Simulation summary

We ran DFT (r2SCAN) on an O vacancy holding one H (charge +1) in amorphous In-Zn oxide (In:Zn = 1:1) (remark: not checked against measurements; a learned potential made the glass; without the cell's charged background, about 0.2 eV higher per unit of positive charge; with the core hole its sign may differ; some sites aren't minima in HSE06; some sites include a lasting rearrangement of the glass) and found that its initial-state O 1s binding-energy shift (averaged over the O within 4 Å of the defect, relative to the same atoms without it, mean over 21 sites) is 0.09 eV, its initial-state O 1s binding-energy shift (averaged over the O within 4 Å of the defect, relative to the same atoms without it, lowest of 21 sites) is -0.04 eV and its initial-state O 1s binding-energy shift (averaged over the O within 4 Å of the defect, relative to the same atoms without it, highest of 21 sites) is 0.19 eV. We ran DFT (r2SCAN) on an O atom (bonded to 1 In, 1 Ga and 2 Zn; 3.39 Å from the defect) at interstitial H (charge -1; as H on metal; nearest metals Zn at 1.6 Å, Zn at 1.7 Å, Zn at 2.9 Å, Zn at 3.1 Å and Zn at 3.2 Å) in amorphous mixed oxide of indium, gallium and zinc in the atomic proportions 1:3:6 (remark: not checked against measurements; a learned potential made the glass; usually not the lowest form at this charge; includes a lasting rearrangement of the glass; without the cell's charged background, about 0.2 eV higher per unit of positive charge; with the core hole its sign may differ) and found that its initial-state O 1s binding-energy shift (relative to its element's mean in the defect-free film) is 0.61 eV and its initial-state O 1s binding-energy shift (relative to the same atom without the defect) is -0.08 eV.